First-principles data

When Ta2WMo3 (Amm2) is calculated with PBE, the E_f is -0.08 eV atom⁻¹.